| formula | case | theory | remark | log10 of an upper bound on the total one-step unimolecular decomposition rate in s⁻¹ (300 °C) | log10 of an upper bound on the total one-step unimolecular decomposition rate in s⁻¹ (400 °C) |
|---|---|---|---|---|---|
| gaseous Nb((CH3)3CN)(N(CH3)2)3 | partial pressure 10 Pa in 100 Pa of N$_{2}$ | unimolecular rate theory on ωB97M-V//PBE0-D3(BJ) | this method missed its lab check on main-group rates | -1.6 | 1.1 |